Computed values

Q: What does DFT-r2SCAN give for NbRuCuAl (F-43m)?
A: The calculated band-gap energy is 0.0 eV.